Calculated properties

r2SCAN, against HSE06's band edges predicts that an In_Ge center in ordered Ge2.5Si0.5As2 (C2/m, no. 12) has a defect donor level below the conduction band edge of 1.69 eV, an In acceptor level above the valence band maximum of 0.59 eV and a depth of the defect's deepest level from the nearer band edge of 0.59 eV.
r2SCAN, against HSE06's band edges predicts that a Cl_i center in K2NiF4-type Ca2SiO4 has a defect donor level below the conduction band edge of 4.19 eV.
r2SCAN, against HSE06's band edges predicts that a Ru_i center in AlSc3O6 (R-3, no. 148) has a defect donor level below the conduction band edge of 1.88 eV, an acceptor ionisation energy (E_A − E_V) of 5.00 eV and a depth of the defect's deepest level from the nearer band edge of 1.99 eV.
r2SCAN, against HSE06's band edges predicts that a P_S center in MgCu2Ba3Li2Ge2SiS12 (P1, no. 1) has a defect donor level below the conduction band edge of 2.84 eV, an acceptor ionisation energy (E_A − E_V) of 1.18 eV, a depth of the defect's deepest level from the nearer band edge of 1.18 eV and a classical capture barrier of 2.30 eV.
r2SCAN, against HSE06's band edges gives interstitial H in CuBe2AlTe4 (I-42m) a defect donor level below the conduction band edge of 1.72 eV, an acceptor ionisation energy (E_A − E_V) of 0.63 eV, a depth of the defect's deepest level from the nearer band edge of 0.63 eV and a formation energy of H_i⁺ at the VBM of 1.41 eV.
r2SCAN+rVV10, against HSE06's band edges gives a H_i center in TaAuCuAgTe4 (P-42m, no. 111) a defect donor level below the conduction band edge of 1.10 eV, an acceptor ionisation energy (E_A − E_V) of 0.32 eV, a depth of the defect's deepest level from the nearer band edge of 0.32 eV and a formation energy of H_i⁺ at the VBM of 1.50 eV.
r2SCAN, against HSE06's band edges gives a F_i center in WSc2O6 (P4_2/mnm, no. 136) a defect donor level below the conduction band edge of 2.57 eV, an acceptor ionisation energy (E_A − E_V) of 1.36 eV and a depth of the defect's deepest level from the nearer band edge of 1.36 eV.
r2SCAN+rVV10, against HSE06's band edges gives a H_i center in PdCs2Te2 (Immm, no. 71) a defect donor level below the conduction band edge of 0.82 eV, a depth of the defect's deepest level from the nearer band edge of 0.49 eV and a formation energy of H_i⁺ at the VBM of 1.11 eV.
r2SCAN, against HSE06's band edges gives a H_i center in Ga3RbO5 (P2_12_12_1, no. 19) a defect donor level below the conduction band edge of 0.27 eV, an acceptor ionisation energy (E_A − E_V) of 3.90 eV, a depth of the defect's deepest level from the nearer band edge of 0.27 eV and an E_f(H_i⁺) at the VBM referenced to H2(g) of -2.38 eV.
r2SCAN, against HSE06's band edges gives interstitial H in InAl3Sb4 (Pmn21) a defect donor level below the conduction band edge of 0.91 eV, an acceptor ionisation energy (E_A − E_V) of 0.46 eV, a depth of the defect's deepest level from the nearer band edge of 0.46 eV and a formation energy of H_i⁺ at the VBM of 1.46 eV.
r2SCAN, against HSE06's band edges gives a Ca_La center in La4Ba3O9 (R3, no. 146) a defect donor level below the conduction band edge of 3.64 eV, a depth of the defect's deepest level from the nearer band edge of 0.73 eV and an E_A − E_V of the dopant of 0.73 eV.
r2SCAN, against HSE06's band edges gives an As_Se center in Rb2Se (Pnma, no. 62) a defect donor level below the conduction band edge of 1.83 eV, an acceptor ionisation energy (E_A − E_V) of 1.84 eV and a depth of the defect's deepest level from the nearer band edge of 0.81 eV.
a hydrogen-like model (on r2SCAN's band mass) gives a H_i center in Ba3SiO (Pnma, no. 62) (remark: a hydrogen-like estimate) a defect donor level below the conduction band edge of 0.01 eV and a depth of the defect's deepest level from the nearer band edge of 0.01 eV.
r2SCAN, against HSE06's band edges gives a Cl_i center in Al5GaO9 (Cc, no. 9) a defect donor level below the conduction band edge of 3.78 eV and a depth of the defect's deepest level from the nearer band edge of 3.41 eV.
r2SCAN, against HSE06's band edges predicts that Ni on Cu's site in NaCuHgHfO4 (P2/m) has a defect donor level below the conduction band edge of 2.22 eV, an acceptor ionisation energy (E_A − E_V) of 2.31 eV, a depth of the defect's deepest level from the nearer band edge of 0.95 eV, an acceptor-related emission peak energy of 1.63 eV and a classical capture barrier of 1.12 eV.
r2SCAN+rVV10, against HSE06's band edges predicts that a H_i center in Sc2HgF6 (Fd-3m, no. 227) has a defect donor level below the conduction band edge of 2.68 eV, an acceptor ionisation energy (E_A − E_V) of 1.78 eV, a depth of the defect's deepest level from the nearer band edge of 1.78 eV and a formation energy of H_i⁺ at the VBM of 0.47 eV.